| formula | symmetry | functional | result |
|---|---|---|---|
| orthorhombic ytterbium ruthenium boride Yb₂RuB₆ | Pbam | r²SCAN | average QTAIM atomic volume of Yb 12.4 Å3; average QTAIM atomic volume of Ru 14.4 Å3; average QTAIM atomic volume of B 9.0 Å3 |
| Ba3CaO4 | Amm2 | r²SCAN | mass density 5.34 g/cm³ |
| orthorhombic CeCmBr₆ | Amm2 | r2SCAN+rVV10 | enthalpy of formation -2.1 eV/atom |
| triclinic Na₂AgICl₆ | P1 | r2SCAN+rVV10 | conduction-band effective mass at 4° from [011] 0.33 m0; conduction-band effective mass at 11° from [01−1] 3.0 m0; electron eff. mass (6° off the (100) normal) 30 m0 |